Computed values

With vdW-DF3-opt2, we obtain for tetragonal ordered Ta$_{0.75}$Nb$_{0.25}$Ru [No. 139] (-0.8% axial strain in the [110] direction) a calculated E$_{g}$ of 0.0 eV.